DFT results

SevenNet-l3i5 (machine-learned potential) gives HfZrO4 (space group P2_1/c) a total energy with respect to the I41/a structure of -9.66 meV/atom.